Computed values

the second transition state in the aqueous cleavage of the In-P bond of In(OH)2(H2O)-PH2 (a cluster model of InP) by water, 6 further explicit waters, in pure water, hydrolysis; at this point: In-P breaks by B3LYP-D4/C-PCM -> In–P_LG distance (LG: leaving group) 3.437 Å, magnitude of the imaginary vibrational frequency 31 cm-1